Computed values

HfO2 (Pca21, No. 29), nearest-neighbor Si_Hf–Si_Hf pair, charge -2, C1 symmetry, local vibrational mode: the highest of 7 by r2SCAN (remark: its lab check passed, but had no case like this) → harmonic wavenumber 963 cm-1, harmonic wavenumber (³⁰Si in place of ²⁸Si at both of the defect's Si) 951 cm-1
reaction Ru(C6H6)(tmm)* → Ru(CH2C(CH)CH2)(C6H6)* + H* on Ru(0001) precovered with 7.5 CO per nm², 1.59 nm² cell, tmm: trimethylenemethane by harmonic transition-state theory on optB88-vdW//rev-vdW-DF2 (remark: the same calculation in rev-vdW-DF2 missed its lab check on clean surfaces' barriers; may be too fast, as any rise to the separated fragments isn't counted) → log10 of the forward rate constant in s⁻¹ (200 °C) 10.2, log10 of the forward rate constant in s⁻¹ (300 °C) 10.7, log10 of the forward rate constant in s⁻¹ (400 °C) 11.0
zincblende SeZn, H_i, net spin 0 μB at charge +1 and 1 μB at charge 0 by DD-r²SCAN (remark: a lower electronic state was found; one charge is never the lowest (negative U); one vibration describes it poorly; such values missed their lab check) → Huang Rhys factor (charge +1, from the geometry of charge 0) 120, effective phonon energy (charge +1, along the +1/0 configuration coordinate) 23 meV, effective phonon energy (charge 0, along the +1/0 configuration coordinate) 23 meV
elementary step SiH2I2* → SiHI2* + H* on NiSi2(111) (Si termination) with CH2CHCH2 pre-adsorbed at 5.2 per nm², 1.15 nm² cell by harmonic transition-state theory on r²SCAN+rVV10//rev-vdW-DF2 (remark: the same calculation in rev-vdW-DF2 missed its lab check on clean surfaces' barriers; the surface itself rearranges; the layer rearranges into a higher form than its reference, and a lower one may exist; the layer has a lower arrangement that the search missed; the search may have missed a lower arrangement of the layer; the barrier may be too low, as DFT didn't follow the whole path) → log10 of the backward rate constant in s⁻¹ (300 °C, per site at unit coverages) 2.8
the reaction H2* → 2 H* on Al-terminated θ-CuAl2(001) precovered with 21.9 H per nm², 1.46 nm² cell by r²SCAN+rVV10//rev-vdW-DF2 (remark: not checked against measurements; a stray imaginary mode, so a lower structure may lie near; the surface itself rearranges) → reaction energy (each species adsorbed separately) 0.28 eV
alpha-Al2O3 (R-3c), Re on Al's site, charge +1, spin 3/2, about C3 symmetry by DD-PBE0 on HSE06 geometries → net spin on all the Al atoms 0.05 electrons, net spin on all the O atoms 0.65 electrons, net spin on all the Re atoms 2.29 electrons
third intermediate in the aqueous cleavage of the Si-N bond of SiF3-N(SiH3)2 (a cluster model of silicon nitride) by H2O2 (keeping its O-O bond), 3 further explicit waters, etchant at 1 mol/L, associative path; at this point: adduct by ωB97M-V/SMD//B3LYP-D4 → Si-N Wiberg bond order (bond to the leaving group) 0.43, intrinsic atomic orbital charge on the central Si 1.99 e, intrinsic atomic orbital charge on the leaving N -1.11 e, Si-O Wiberg bond order (new bond) 0.75
α-cristobalite SiO2(101) surface with 4.9 single silanol groups per nm², band of the umbrella of CH3 bonded to Si (2 modes per cell) at the reacting site after the step O-H* + SiMe3(OMe) → O-SiMe2(OMe)* + CH4, 1.6 nm² cell by PBEsol (remark: not checked against measurements; the product may have lower forms; rough, from few k-points) → infrared intensity (per cell, summed over both in-plane directions) 68 km/mol
amorphous ternary oxide containing gallium and zinc in a mole ratio of 2 to 1, O atom (bonded to 2 Ga and 1 Zn at 1.82 to 1.98 Å) (the lower in coupling of 2 such), defect-free, quenched sample 3 by r2SCAN (remark: such values missed their lab check; a learned potential made the glass; the sign means little, as η is near 1) → quadrupole coupling C_Q of ¹⁷O -4.18 MHz, field-gradient asymmetry η 0.95
pristine anatase TiO2(101), intact adsorbed SiMe2(NMe2)2, coverage 0.86 per nm² by r²SCAN on r²SCAN+rVV10 geometries → shift of the vacuum level by the adsorbate (relative to the adsorbate-free surface) -1.35 eV
bulk MgCl2 crystal (R-3m), etch reaction MgCl2(s) + dmpe(g) → MgCl2(dmpe)(g) (dmpe = 1,2-bis(dimethylphosphino)ethane) by HSE06-D3(BJ)//r²SCAN+rVV10 (remark: only r2SCAN+rVV10 has a lab check's verdict) → overall reaction energy per atom removed 0.83 eV
hydrogenated amorphous silicon, with 10% H (modelled as H12Si108), reaction Si-H + CH3OH → Si-OCH3 + H2 of one molecule with one Si-H bond, at one 1.49 Å bond picked as typical, with the attacked Si bonded to 1 H and 3 Si, and the leaving H to 1 Si by transition-state theory on r²SCAN+rVV10 (remark: not checked against measurements; a learned potential made the glass; some cells of the glass have a lower form; no tunnelling or back reaction) → log10 of the rate per bond in s⁻¹ (in equilibrium with the gas at 1 bar, 400 °C) -8.1, log10 of the rate per bond in s⁻¹ (in equilibrium with the gas at 1 bar, 900 °C) -2.7
clean (110) surface of Mo, reaction RuCp2 → Ru(C5H5)* + C5H5* (dissociative adsorption), 1.12 nm² cell by r²SCAN+rVV10 (remark: the saddle covers only a later part of the step) → zero-point correction to the transition-state energy (relative to the separated reactants) -0.15 eV
bare GaAs(110), C atom (bonded to 3 H and Ga; C-Ga 1.96 Å) of intact adsorbed GaMe3, coverage 0.74 per nm² by r²SCAN ΔSCF on r²SCAN+rVV10 geometries (remark: not checked against measurements; at best metastable, as a reacted form is lower) → core-level C 1s binding-energy shift (relative to C bonded to 3 H and Ga in gaseous GaMe3) -1.41 eV, initial-state part of the C 1s shift (relative to C bonded to 3 H and Ga in gaseous GaMe3) 0.07 eV, final-state (screening) part of the C 1s shift (relative to C bonded to 3 H and Ga in gaseous GaMe3) -1.48 eV
5-atom Rh cluster on CH3-covered Si(111) with full coverage of one CH3 on each top-layer Si atom, lowest form found, unreacted with the surface by r²SCAN+rVV10 (remark: this method missed its lab check; may include a change of the surface itself; an atom lies within the surface; the lowest form lies wholly beneath the top layer; a much lower form may have been missed; the flat form isn't level) → binding energy per atom against isolated adatoms (positive if bound) 0.90 eV, energy to detach one atom as an isolated adatom 1.08 eV
HfO2/SiO2 on Si0.75Ge0.25(001) strained to Si, Si dangling bond (backed by one Ge, one O and one Si) with added O (charge +1; 0.2 Å into the Si0.75Ge0.25 from the Si0.75Ge0.25/SiO2 interface at the channel's upper face; nearest its centre are O at 0.8 Å, Si at 0.8 Å and O at 2.0 Å) in a stack by PBEsol on HSE06 geometries (remark: atoms' shifts narrowly missed their lab check; one small model of the interface; the alloy is an ordered stand-in; the defect has rebonded away from its first site) → initial-state Si 2p binding-energy shift caused by the defect (one atom 3.9 Å from the defect's centre) 0.24 eV, initial-state O 1s binding-energy shift caused by the defect (one atom 4.0 Å from the defect's centre) 0.56 eV, initial-state Si 2p binding-energy shift caused by the defect (mean over 2 atoms 4.0 Å from the defect's centre) 0.14 eV, initial-state Ge 2p binding-energy shift caused by the defect (one atom 4.1 Å from the defect's centre) 0.22 eV, initial-state O 1s binding-energy shift caused by the defect (one atom 4.5 Å from the defect's centre) 0.21 eV
AlN(0001) surface with three F atoms per four surface Al atoms, Zn atom (bonded to 2 C, and to F and 2 Al of the surface) of intact adsorbed ZnEt2, coverage 1.00 per nm² by PBEsol ΔSCF on r²SCAN+rVV10 geometries (remark: its lab check passed, but had no case like this; the slab has an unscreened polarization field; the slab's own field lowers the top's lines by roughly 0.55 eV against the substrate's; its calibration, in a metal, may not carry over; at best metastable, as a reacted form is lower; a bond of the surface opens) → core-level Zn 2p3/2 binding energy (from the vacuum level of the adsorbate-free surface, calibrated to one measured line) 1029.27 eV
amorphous ternary oxide containing indium and zinc in a mole ratio of 5 to 1, O atom (neighbours Zn at 2.07 Å (which has 4 O), In at 2.16 Å (5 O), In at 2.19 Å (6 O), In at 2.33 Å (6 O)), defect-free, quenched sample 3, 1 eV broadening, energy scale calibrated to ZnO's measured peak by LAK with a full core hole on r²SCAN geometries (remark: such values missed their lab check; a learned potential made the glass) → onset of the O K-edge absorption (where the cross-section reaches 0.25 Mb) 531.69 eV, centroid of the O K-edge absorption (over 528 to 548 eV) 538.00 eV, peak energy of the O K-edge absorption (1st of 3 peaks) 533.2 eV, peak energy of the O K-edge absorption (2nd of 3 peaks) 534.6 eV, peak energy of the O K-edge absorption (3rd of 3 peaks) 538.8 eV
hydroxylated β-Ga2O3(010) (5.8 nm⁻² terminal OH, 5.8 nm⁻² bridging OH), etch step *Ga + *OH + HI(g) → *Ga-I + H2O(g) (HI turning OH into H2O), 1.37 nm² cell by r²SCAN+rVV10 (remark: the saddle covers only a later part of the step; charges from the smooth valence density) → Bader charge of the reacting O atom at the transition state -1.33 e, Bader charge of the reacting I atom at the transition state -0.68 e, Bader charge of the reacting H atom at the transition state 0.69 e
single Pb adatom on 1L-WSe2 by PBEsol (remark: the same calculation in r2SCAN+rVV10 missed its lab check on metal adatoms) → adsorption energy from the free atom (negative if bound) -0.930 eV
clean (0001) surface of titanium, surface Ti atom (bonded to H and 9 Ti, and to N of the adsorbate; 0.1 Å above the adsorbate-free surface's top heavy atom) beside the adsorbed product of the step NH3 → NH2* + H* (NH3 dissociates at a bond to H), coverage 0.84 per nm² by r²SCAN on r²SCAN+rVV10 geometries (remark: the product may have lower forms) → Bader charge of Ti (ground state) 0.64 e, Bader charge of Ti (with the core hole, counting its charge) -0.06 e
clean (111) surface of copper, O atom (in CO; bonded to C) of the adsorbed product of the step CoCp(CO)2 → Co(C5H5)(CO)* + CO*, coverage 1.14 per nm² by PBEsol ΔSCF on r²SCAN+rVV10 geometries (remark: its lab check passed, but had no case like this; not fully relaxed in its magnetic state; the product may have lower forms) → core-level O 1s binding energy (from the Fermi level, calibrated to one measured line) 531.48 eV
NO adsorbed on bare bixbyite In2O3(111), coverage 0.56 per nm², intact by RPBE-D3//r²SCAN+rVV10 (remark: not checked against measurements; a self-trapped state could be lower; the gap nearly closes, so it's sensitive to the cell and method) → adsorption energy (negative if bound) -0.68 eV
CaF2 (Fm-3m), O on F's site next to a vacancy of F, charge -1, C2v symmetry, atom: the defect's O, with 4 Ca as neighbours by r2SCAN → single-atom (Einstein) wavenumber (stiffest axis, with all other atoms held) 428 cm-1, single-atom (Einstein) wavenumber (middle axis, with all other atoms held) 409 cm-1, single-atom (Einstein) wavenumber (softest axis, with all other atoms held) 387 cm-1
3C-CSi, Si_i, 3C polytype, charge +3, spin 1/2, about C3v symmetry, nucleus: Si with 4 C at 1.81 to 2.00 Å and 1 Si at 2.38 Å, 2.38 Å from the atom with the most spin, mean of 3 alike by r²SCAN on HSE06 geometries (remark: the cell is far too small for this state) → net spin on the atom (in its Voronoi cell) 0.014 electrons
InGaAs2, recoiling As atom, CuAu-ordered zinc blende structure, bonded to 2 Ga and 2 In, 144-atom cell at 0 K, kicked along [0.53 -1 -0.79], 57° from pointing at a bonded neighbour, on a line that passes 1.5 Å from the In atom 4.7 Å ahead, one trajectory after a recoil of 11.9 eV by r2SCAN (remark: not checked against measurements) → energy stored in the relaxed damage 6.18 eV
amorphous In-Ga oxide (In:Ga = 3:1), In atom (neighbours O at 2.06, 2.08, 2.09, 2.16 and 2.19 Å; nearest metal In at 3.13 Å; 2.45 Å from the defect) at an O vacancy (charge +2; the missing O was bonded to 3 In; nearest metals In at 2.4 Å, In at 2.6 Å, In at 2.8 Å, In at 2.8 Å and Ga at 2.9 Å) by r2SCAN (remark: such values missed their lab check, which had only other elements; a learned potential made the glass) → quadrupole coupling C_Q of ¹¹⁵In 223 MHz, field-gradient asymmetry η 0.61
Ru2Si (Pnma, No. 62), suspended (100)-oriented film, 0.7 nm in thickness,, 16 atomic layers, both faces Ru-terminated and cut 0.18 Å above the next Si layer, 300 K, current along [001] by PBEsol on rescaled r²SCAN geometries (remark: not checked against measurements; functionals differ widely on its moments) → ballistic conductance per width (Fermi level shifted by -0.2 eV) 3.79 G₀/nm, ballistic conductance per width (Fermi level shifted by -0.1 eV) 2.86 G₀/nm, ballistic conductance per width (Fermi level shifted by +0.1 eV) 3.75 G₀/nm, ballistic conductance per width (Fermi level shifted by +0.2 eV) 2.85 G₀/nm
clean (111) surface of palladium, C atom (in C2H5Ga; bonded to 3 H and C) of reacted GaEt3 (split into C2H5Ga (on Pd) and 2 × C2H5 (on Pd)), coverage 0.95 per nm² by PBEsol ΔSCF on r²SCAN+rVV10 geometries (remark: not checked against measurements; other products may be lower; a charge-transfer final state, so the main line may lie higher) → core-level C 1s binding-energy shift (relative to C bonded to 3 H and C in gaseous GaEt3, after adding the adsorbate-free surface's work function) -0.35 eV
H interstitial defect in the vicinity of the orthorhombic HfO2(100)/a-SiO2 interface, 1.8 Å into the amorphous SiO2 from interface 1, bonded to 1 O at charge +1, bonded to 1 Si at charge -1 by HSE06 (remark: one site in one model; a metastable level; the H stays a proton, with its electrons on the stack's own atoms; this method missed its lab check; includes rebonding) → vertical level above valence band of orthorhombic HfO2 (charge 0 to +1) 3.09 eV, relaxation energy after the vertical transition (charge 0 to +1) 2.03 eV, mass-weighted displacement ΔQ between the charge states (+1/0) 7.7 amu^½ Å
unsupported 5-cation-layer Hf0.5Zr0.5O2 (111) slab cleaved from the centrosymmetric orthorhombic Pbcn phase, indexed on a 4.9 × 5.7 × 5.2 Å cell, Hf and Zr in alternate planes, with 1 HF taken up on each face per 48 Å² cell by r²SCAN+rVV10 (remark: not checked against measurements; it may have no barrier to the lower form; sensitive to the arrangement of H; only metastable; the k-mesh can miss a band edge) → ionisation energy (face with the higher vacuum level) 7.67 eV, ionisation energy (face with the lower vacuum level) 7.58 eV, electron affinity (face with the higher vacuum level) 2.87 eV, electron affinity (face with the lower vacuum level) 2.77 eV, calculated band gap (counting any surface states) 4.8 eV
a-InGaZnO (In:Ga:Zn = 3:1:1), In atom (bonded to 5 O; 3.00 Å from the defect) at interstitial H (charge -1; as a hydroxyl; nearest metals Zn at 2.4 Å, Zn at 2.7 Å, In at 2.7 Å, In at 2.9 Å and In at 2.9 Å) by HSE06 on r²SCAN geometries (remark: such values missed their lab check, which had only other elements; a learned potential made the glass; metals trap two of the electrons, and in HSE06 such forms are almost never as stable as charge +1; includes a lasting rearrangement of the glass) → quadrupole coupling C_Q of ¹¹⁵In 316 MHz